With GGA-PBEsol, we obtain for the band of the symmetric Si-H stretch of SiH3 bonded to Ge (one mode per cell) at the reacting site before the step SiH3* → SiH* + H2(g) (at two bonded surface atoms (Ge-SiH3 and Ge-H)) on otherwise H-terminated Si(110) (cell area 1.3 nm²) a vibrational frequency in the harmonic approximation of 2126 cm-1.
Calculations on the band of the antisymmetric C-H stretch of CH3 bonded to Si (6 modes per cell) at the reacting site after the step O-H* + SiMe3Cl → O-SiMe3* + HCl on amorphous SiO2 surface carrying 4.1 × 10¹⁴ OH/cm² (cell area 1.5 nm²) with GGA-PBEsol (remark: such values missed their lab check in r2SCAN+rVV10; one small patch, and a learned potential made the glass; the product may have lower forms) yield an intensity-weighted band center in the harmonic approximation of 3035 cm-1.
Calculations on P on Si's site in β-Si3N4 [P63/m] (charge -1, Cs symmetry, local vibrational mode: the only one found about its light atoms, mostly of atoms other than the defect's P, in a phonon gap) with r²SCAN (remark: its lab check passed, but had no case like this; further local modes may be missing; may lie within the host's longitudinal optical band) yield a vibrational frequency in the harmonic approximation of 771 cm-1.
Calculations on substitutional nitrogen on the oxygen site complexed with substitutional silicon on the aluminum site (N_{O}–Si_{Al}) in α-Al2O3 (charge 0, C1 symmetry, local vibrational mode: the only one, mainly a stretch of Si-N) with PBEsol at r²SCAN's lattice (remark: its lab check passed, but had no case like this) yield a vibrational frequency in the harmonic approximation of 953 cm-1.